layered hexagonal (held flat) AlN with Sc on 16.7% of the cation sites, clamped to the wurtzite phase's (0001) plane at +3% biaxial strain, one quasi-random Al40Sc8N48 cell / r2SCAN+rVV10 (remark: not checked against measurements) / unit-cell parameter a 3.275 Å / lattice constant c 4.310 Å